Computed values

m-ZrO2, missing O atom adjacent to a Nb-on-Zr substitution, charge -2, spin 1/2, on the O site with 4 Zr at a mean 2.21 Å, about C1 symmetry, nucleus: O with 2 Zr at 1.99 to 2.08 Å and 1 Nb at 2.32 Å, 2.32 Å from the atom with the most spin by r2SCAN on HSE06 geometries (remark: in a test radical the isotropic part was over 25% off the all-electron value) → isotropic ¹⁷O hyperfine coupling a -11.7 MHz, axial ¹⁷O hyperfine coupling b (A∥ = a + 2b) -1.26 MHz
Mg substituting for Al at the Σ3 (112)[1-10] symmetric tilt grain boundary in CsCl-type IrAl, one solute atom per 0.88 nm² by RPBE (remark: not checked against measurements) → Rice-Wang change in the work of separation per solute atom (negative if embrittling) (solute at its most stable site on either fracture surface) 0.08 eV
a parallel bilayer of MgBr2 on SnSe2 with its upper layer shifted 5/12 of the cell's long diagonal from AbC CaB stacking, sites lettered from the bottom, anions in capitals, strained to a common lattice, AbC AbC is at 1/3 by r2SCAN+rVV10 (remark: not checked against measurements) → energy relative to AbC AbC stacking 7.19 meV per unit cell, interlayer spacing between the facing atomic planes 3.343 Å, electrostatic potential step (vacuum above minus below) 111.6 mV
amorphous indium zinc oxide with an atomic In:Zn ratio of 1:2, O atom (bonded to 1 In and 4 Zn; 2.72 Å from the defect) at an O vacancy (charge 0; the missing O was bonded to 3 Zn; nearest metals Zn at 1.5 Å, Zn at 1.7 Å, Zn at 1.7 Å, Zn at 2.9 Å and Zn at 3.2 Å) by LAK on r2SCAN geometries (remark: such values missed their lab check; a learned potential made the glass) → quadrupole coupling C_Q of ¹⁷O -0.91 MHz
single S atom inserted into amorphous W2N, in one cell, at the highest saddle of the easiest endless path, with nearby atoms W 2.28, W 2.28, W 2.32, W 2.36, N 2.40, N 2.58, W 2.86 Å away by DFT (r2SCAN) (remark: a learned potential made the glass; no mode is imaginary here, as the unstable one also moves the host) → vibrational frequency of S in the fixed host (lowest of three modes) 252 cm⁻¹, vibrational frequency of S in the fixed host (middle of three modes) 401 cm⁻¹, vibrational frequency of S in the fixed host (highest of three modes) 479 cm⁻¹
solid K4(OSiMe3)4, molecular crystal, space group F-43c, 2 formula units per primitive cell by rev-vdW-DF2 (remark: this method missed its lab check on differences between like compounds; melting and decomposition are ignored; this method overstates metal-organics' vapor pressures, on average over tenfold; this functional's sublimation energies depend on the pseudopotentials) → log10 of the vapor pressure in Pa (25 °C) -11.1, log10 of the vapor pressure in Pa (175 °C) -0.1, log10 of the vapor pressure in Pa (225 °C) 2.0, log10 of the vapor pressure in Pa (275 °C) 3.8, sublimation temperature at a vapor pressure of 1 Torr 501 K
amorphous InGaZnO4 with no adsorbates or capping groups, etch step F2(g) → F (on 1 O) + F (on 2 Zn) (F2 breaking its F-F bond), 1.16 nm² surface cell by r2SCAN+rVV10 (remark: one patch of a glass that a learned potential made) → highest occupied level of the slab (before the step, relative to vacuum) -7.24 eV, lowest unoccupied level of the slab (before the step, relative to vacuum) -5.32 eV
initially bare anatase TiO2(001) surface at an adsorbed HCl coverage of 1.6 nm⁻², 1.28 nm² surface cell by r2SCAN+rVV10 (remark: a rebuilt layer, which a real surface needn't reach; the starting surface has a lower form) → mean Bader charge before the modification (surface O bonded to 1 H of the added atoms) -1.10 e, mean Bader charge after the modification (surface O bonded to 1 H of the added atoms) -1.13 e, mean length of the intact back bonds to Ti before the modification (surface O bonded to 1 H of the added atoms) 1.742 Å, mean length of the intact back bonds to Ti after the modification (surface O bonded to 1 H of the added atoms) 1.748 Å